According to r2SCAN+rVV10//rev-vdW-DF2, the reaction iPr-dad* → CH3CH(CH3)NCHCHNC(CH3)CH3* + H* on Ni/Si-terminated NiSi(010) (axes b < a < c) (iPr-dad: 1,4-diisopropyl-1,4-diazabutadiene) (remark: the same calculation in rev-vdW-DF2 missed its lab check) has an activation energy from the adsorbed reactant of 0.82 eV and an E_a,app (from the gas-phase reactant) of -2.92 eV.
At the rev-vdW-DF2 level, PF₂* dissociation to PF* + F* on the RuAl(110) surface exposing both Al and Ru (remark: this method missed its lab check) shows an activation energy from the adsorbed reactant of 0.25 eV.
At the RPBE//rev-vdW-DF2 level, the H-transfer step from adsorbed CCHCHCHCHC to the Ir(100) surface, CCHCHCHCHC* → CCHCHCHCC* + H* shows an activation energy from the adsorbed reactant of 0.54 eV.
According to rev-vdW-DF2, the reaction Cu(iPr-amd)* → Cu(CH3CH(CH2)NC(CH3)NCH(CH3)CH3)* + H* on Al-terminated θ-CuAl2(001) precovered with 0.5 iPr-amd per nm² (1.83 nm² cell, iPr-amd: N,N'-diisopropylacetamidinate) (remark: this method missed its lab check on clean surfaces' barriers; the surface itself rearranges) has an activation energy from the adsorbed reactant of 1.47 eV, an E_a,app (from the gas-phase reactant) of -2.80 eV and a coverage-induced shift of the transition-state energy from its clean-surface value, both relative to the gas phase of 0.06 eV.
At the r2SCAN+rVV10//rev-vdW-DF2 level, the reaction Rh(acac)(CO)2* → Rh(CH3C(O)CHC(CH2)O)(CO)2* + H* on Rh(211) precovered with 1.7 acac per nm² (1.78 nm² cell, acac: acetylacetonate) (remark: the same calculation in rev-vdW-DF2 missed its lab check on clean surfaces' barriers; the slab's lower magnetic state isn't used) shows an activation energy from the adsorbed reactant of 0.90 eV.
At the optB88-vdW//rev-vdW-DF2 level, MoO₂I₂* → MoOI₂* + O* on Mo(321) precovered with 5.4 I/nm² (lateral cell area: 1.11 nm²) (remark: the same calculation in rev-vdW-DF2 missed its lab check on clean surfaces' barriers; the layer rearranges into a higher form than its reference, and a lower one may exist; the barrier may be far too high, as the path may not begin at the reactant's lowest pose) shows an activation energy from the adsorbed reactant of 0.69 eV.
According to rev-vdW-DF2, the reaction (CH3)2NNH2* → CH3N(CH2)NH2* + H* on Ru(0001) precovered with 9.8 NH per nm² (1.02 nm² cell) (remark: this method missed its lab check on clean surfaces' barriers; the layer rearranges into a higher form than its reference, and a lower one may exist) has an activation energy from the adsorbed reactant of 1.03 eV and an E_a,app (from the gas-phase reactant) of 0.38 eV.
According to optB88-vdW//rev-vdW-DF2, CH₃CHC_ads → CH₂CHC_ads + H_ads on aluminum-terminated Ni₂Al₃(10-11) (remark: the same calculation in rev-vdW-DF2 missed its lab check) has an activation energy from the adsorbed reactant of 1.10 eV.